Computed values

| Compound | Case | Method | Remark | BE(Zn 2p3/2) relative to E_vac of the surface prior to adsorption (single-line experimental calibration) [eV] |
|---|---|---|---|---|
| hydroxylated (0001) surface of wurtzite ZnO with 5.6 bridging OH groups per nm² | surface Zn atom (bonded to 3 O, and to N of the adsorbate; 1.2 Å below the adsorbate-free surface's top heavy atom) beside intact adsorbed NH3, θ = 0.92 nm⁻² | HSE06 ΔSCF on r2SCAN+rVV10 geometries | the slab has an unscreened polarization field; the slab's own field lowers the top's lines by roughly 0.2 eV against the substrate's; its calibration, in a metal, may not carry over; a bond of the surface opens | 1024.56 |